Simulation summary

K2ZrCl4Br2 [I4/m]
functional: MACE-MPA-0 (machine-learned potential)
bulk modulus B_0: 7 GPa